Crystal	Case	Functional	Remark	Result
the aqueous cleavage of the Si-N bond of Si(NHSiH3)2(OH)-NHSiH3 (a cluster model of silicon nitride) by water (helped by ethylenediamine)	3 further explicit waters, etchant at 1 mol/L, associative path	ωB97M-V/C-PCM//B3LYP-D4	this method missed its lab check; the change with temperature is unreliable; ωB97M-V's Si-N barriers are far below those from measured etch rates	common logarithm of the transition-state theory (TST) rate per bond per second in 1 molar etchant at 80 °C 1.0
Ge–H bond scission by HF2⁻(aq) in the Ge(GeH3)2F-H cluster model of germanium	with 3 extra explicit water molecules and 1 M etchant, via an associative route	LC-ωPBE-D3(BJ)/SMD//B3LYP-D4	this method missed its lab check; the change with temperature is unreliable; ωB97M-V's barriers for Ge and SiGe are far above those from measured etch rates	common logarithm of the transition-state theory (TST) rate per bond per second in 1 molar etchant at 80 °C -7.7
aqueous reaction Si(NHSiH3)3-NH2 + F⁻ (Si–N cleavage, SiN_x cluster model)	with 3 extra explicit water molecules and 1 M etchant, via an associative route	ωB97M-V/C-PCM//B3LYP-D4	this method missed its lab check; the change with temperature is unreliable; ωB97M-V's Si-N barriers are far below those from measured etch rates	common logarithm of the transition-state theory (TST) rate per bond per second in 1 molar etchant at 80 °C 1.8
aqueous cleavage of the Si-Si bond of Si(AsH2)(SiH3)(OH)-SiH3 (a cluster model of silicon with arsenic) by HF2⁻	with 3 extra explicit water molecules and 1 M etchant, via an associative route	ωB97M-V/C-PCM//B3LYP-D4	this method missed its lab check; the change with temperature is unreliable	common logarithm of the transition-state theory (TST) rate per bond per second in 1 molar etchant at 80 °C 0.7
OH⁻ attack on a Ge(SiH3)2(OH)-SiH3 cluster representing SiGe with Ge–Si bond rupture in aqueous medium	reactants plus 3 explicit H2O, etchant conc. 1 M, direct non-adduct route	PBE0-D3(BJ)/SMD//B3LYP-D4	this method missed its lab check; the change with temperature is unreliable; ωB97M-V's barriers for Ge and SiGe are far above those from measured etch rates	common logarithm of the transition-state theory (TST) rate per bond per second in 1 molar etchant at 80 °C -2.3
aqueous cleavage of the Si-O bond of Si(OH)3-OB(OH)3⁻ (a cluster model of borosilicate glass) by water	associative mechanism, in pure water, 3 extra water molecules treated explicitly	ωB97M-V/C-PCM//B3LYP-D4	this method missed its lab check; the change with temperature is unreliable	log10 k (Eyring, per bond, k in s⁻¹, 80 °C, pure water) -5.1; log10 k (Eyring, per bond, k in s⁻¹, 160 °C, pure water) -3.6
Si–Si bond scission in Si(OH)3-SiH3 (Si cluster model) by aqueous F⁻ in the presence of NH4⁺	extra explicit H2O: 3, etchant: 1 mol/L, preassociated, mechanism: associative	DLPNO-CCSD(T)/CBS//B3LYP-D4 plus ωB97M-V/SMD solvation	this method missed its lab check; the change with temperature is unreliable	common logarithm of the transition-state theory (TST) rate per bond per second with 1 molar pre-associated etchant at 80 °C 2.5
the aqueous cleavage of the Si-O bond of Si(OSiH3)2F-OSiH3 (a cluster model of SiO2) by HF2⁻ with NH4⁺	3 further explicit waters, etchant at 1 mol/L, its parts already together, associative path	r2SCAN-D4/SMD//B3LYP-D4	this method missed its lab check; the change with temperature is unreliable	common logarithm of the transition-state theory (TST) rate per bond per second with 1 molar pre-associated etchant at 80 °C 3.4
wet-etch step in which H3PO4 in water breaks the Si-O bond of the SiO2 cluster model SiF3-OSi(OH)F2	with 3 extra explicit water molecules and 1 M etchant, via an associative route	PBE0-D3(BJ)/SMD//B3LYP-D4	this method missed its lab check; the change with temperature is unreliable	common logarithm of the transition-state theory (TST) rate per bond per second in 1 molar etchant at 80 °C 4.9; common logarithm of the transition-state theory (TST) rate per bond per second in 1 molar etchant at 160 °C 4.5
wet-etch step in which aqueous HF breaks the Al-N bond of [Al(OH)3-NH2]⁻ (model cluster for AlN at high pH)	3 extra explicit H2O, [etchant] = 1 M, incoming ligand coordinates to the metal first	LC-ωPBE-D3(BJ)/SMD//B3LYP-D4	this method missed its lab check; the change with temperature is unreliable; the metal has fewer neighbors than in many solids, so may react far more easily than its film; the metal may hold too few waters; ωB97M-V's barriers on metals are below measured ones	common logarithm of the transition-state theory (TST) rate per bond per second in 1 molar etchant at 80 °C 10.6
the aqueous cleavage of the Si-O bond of Si(OSiH3)F2-OSiH3 (a cluster model of SiO2) by H2PO4⁻	3 further explicit waters, etchant at 1 mol/L, associative path	LC-ωPBE-D3(BJ)/SMD//B3LYP-D4	this method missed its lab check; the change with temperature is unreliable	common logarithm of the transition-state theory (TST) rate per bond per second in 1 molar etchant at 80 °C 5.3; common logarithm of the transition-state theory (TST) rate per bond per second in 1 molar etchant at 160 °C 4.8
aqueous etch step in which water breaks the Si-H bond of SiH(SiH3)2-H (cluster model for silicon) with the aid of H3PO4	reactants plus 3 explicit H2O, etchant conc. 1 M, direct non-adduct route	DLPNO-CCSD(T)/CBS//B3LYP-D4 plus ωB97M-V/SMD solvation	this method missed its lab check; the change with temperature is unreliable	common logarithm of the transition-state theory (TST) rate per bond per second in 1 molar etchant at 80 °C -11.1; common logarithm of the transition-state theory (TST) rate per bond per second in 1 molar etchant at 160 °C -8.4
the aqueous cleavage of the Si-O bond of Si(OSiH3)2Cl-OSiH3 (a cluster model of SiO2) by F⁻	3 further explicit waters, etchant at 1 mol/L, associative path	ωB97M-V/C-PCM//B3LYP-D4	this method missed its lab check; the change with temperature is unreliable; a lower path may exist	common logarithm of the transition-state theory (TST) rate per bond per second in 1 molar etchant at 80 °C -2.1
the aqueous oxidation of the Si-H bond of Si(SiH3)(PH2)(OH)-H (a cluster model of silicon with phosphorus) by peracetic acid	3 further explicit waters, etchant at 1 mol/L, multistep oxidation	ωB97M-V/C-PCM//B3LYP-D4	this method missed its lab check; the change with temperature is unreliable	common logarithm of the transition-state theory (TST) rate per bond per second in 1 molar etchant at 80 °C -7.1
wet-etch step in which aqueous F⁻ breaks the Sc-O bond of the Sc2O3 cluster model ScF2(H2O)-OSc(OH)2(H2O)	3 extra explicit H2O, [etchant] = 1 M, incoming ligand coordinates to the metal first	ωB97M-V/C-PCM//B3LYP-D4	this method missed its lab check; the change with temperature is unreliable; the metal has fewer neighbors than in many solids, so may react far more easily than its film; the metal may hold too few waters; ωB97M-V's barriers on metals are below measured ones; forms with a further bridge, which can be much lower, were left out	common logarithm of the transition-state theory (TST) rate per bond per second in 1 molar etchant at 80 °C 3.2
the aqueous cleavage of the Si-O bond of Si(OSiH3)F2-OSiH3 (a cluster model of SiO2) by water (helped by ethylenediamine)	3 further explicit waters, etchant at 1 mol/L, associative path	LC-ωPBE-D3(BJ)/SMD//B3LYP-D4	this method missed its lab check; the change with temperature is unreliable	common logarithm of the transition-state theory (TST) rate per bond per second in 1 molar etchant at 80 °C 5.5